First-principles data

- non-crystalline Si3N4 with 4.3 surface NH2 and 4.3 surface NH per square nanometer, reaction C5H7O2* + H* → Hacac at a full inhibitor layer of acetylacetone (enol) (bound by Hacac + NH2* → C5H7O2* + NH3; 3.4 per nm²), 1.16 nm² cell: HSE06-D3(BJ)//r2SCAN+rVV10 (remark: r2SCAN+rVV10 missed its lab check on layers' densities and losses; a higher saddle may lie on the way; from a constrained structure, not a true saddle; its edge-sharing tetrahedra may be unusually reactive; one patch of a glass that a learned potential made; the slab has a lower form) activation barrier 4.41 eV
- isolated neutral Cl–Br atom pair, lowest electronic state found, relative to the separate atoms: scalar-relativistic ωB97M-V (remark: not checked against measurements) interaction energy (0.2 Å apart) 11018.5 eV, interaction energy (0.25 Å apart) 6753.2 eV, interaction energy (0.3 Å apart) 4384.9 eV, interaction energy (0.35 Å apart) 3008.0 eV, interaction energy (0.4 Å apart) 2163.7 eV, interaction energy (0.45 Å apart) 1597.1 eV
- [VOF4(OH)]²⁻(aq), octahedral, singlet: ωB97M-V/SMD//B3LYP-D4 with no outer waters HOMO energy -10.773 eV, LUMO energy (may be a diffuse state) -0.345 eV, continuum solvation energy -880.2 kJ/mol, dipole moment (about the center of mass) 2.14 D
- amorphous indium gallium zinc oxide with an atomic ratio of In:Ga:Zn = 4:2:3, O atom (bonded to 3 In and 1 Zn; 3.24 Å from the defect) at interstitial H (charge -1; as H on metal; nearest metals In at 1.9 Å, In at 1.9 Å, Ga at 2.8 Å, Ga at 2.9 Å and In at 3.2 Å): DFT (r2SCAN) (remark: not checked against measurements; a learned potential made the glass; usually not the lowest form at this charge; without the cell's charged background, about 0.2 eV higher per unit of positive charge; with the core hole its sign may differ) initial-state O 1s binding-energy shift (relative to its element's mean in the defect-free film) -0.65 eV, initial-state O 1s binding-energy shift (relative to the same atom without the defect) -0.10 eV